{"compound": "4H-BaSrMn₂O₆", "system": "double counting: following, bands: pbesol, kelvin: 600, wavelength: 633", "method": "PBEsol+DMFT at 600 K with no U on the anions", "energy gap of the paramagnetic state in the DFT+DMFT calculation of optical properties [eV]": 1.3, "reflectivity at 633 nm (DMFT) [%]": 26, "optical absorption coefficient α at λ = 633 nm (DMFT) [per μm]": 8.1, "photon energy at which an insulator's DMFT absorption coefficient reaches 5 μm⁻¹ [eV]": 1.7, "share of incident solar energy absorbed by a 200 nm thin film in DMFT [%]": 52}